DFT-HSE06 predicts that NaSbSr in P6_3/mmc has a computed E_gap of 0.29 eV.